Computed values

DFT-PBEsol gives CoAl12 (001) (space group Im-3) (3.7 Å thin film) (remark: doubtful: the k-mesh, or the interpolation on it, may be too coarse) a mean density of states in a window of roughly ±0.2 eV centred on EF of 0.550 states/eV per atom.